Q: What does r2SCAN meta-GGA give for Pt₈PdCaSr₂ (R3̄m)?
A: The plasma frequency is 3.21 eV, the rms Fermi velocity is 3.45 ×10⁵ m/s, the resistivity times mean free path is 19.6 ×10⁻¹⁶ Ω m², the lowest plasma frequency is 2.28 eV, the highest plasma frequency is 3.59 eV and the resistivity times mean free path along best axis is 16.7 ×10⁻¹⁶ Ω m².